r²SCAN run on orthorhombic DyMoB4 (space group Pbam, no. 55) finished: formation energy per atom = -0.69 eV/atom